Simulation summary

Crystal, Space group, Case, Theory, "net atomic charge of Mn from Bader analysis, defect charge state +4 [e]", "net atomic charge of Mn from Bader analysis, defect charge state +2 [e]", "net atomic charge of Mn from Bader analysis, defect charge state 0 [e]"
InAl7N8, Cm, "interstitial Mn, an ordered alloy", DFT (r2SCAN), 1.52, 1.13, -0.06